O vacancy near the interface of SiO₂ on both polar faces of 4H-SiC, interface 2, 4H-SiC (0001̄) (C face)/amorphous SiO₂, d = 5.3 Å into the SiO₂, site bonded to 2 Si atoms by HSE06 (remark: one site in one model; a metastable level; this method missed its lab check) => thermodynamic transition level ε(+2/+1) relative to the 4H-SiC valence band maximum 1.11 eV, energy of the 4H-SiC CBM above the +2/+1 transition level 2.02 eV, (+2/+1) charge transition level above the a-SiO₂ VBM 3.27 eV, (+2/+1) charge transition level below the CBM of amorphous SiO₂ 4.21 eV